- CsB3S5 in P1, no. 1, -1.5% uniaxial strain parallel to [100]: r2SCAN volume per atom 23.7 Å3/atom